Computed values

At the r2SCAN+rVV10 level, BaLa2SiO3N2 (P4/mbm) shows a formation energy of -2.66 eV/atom.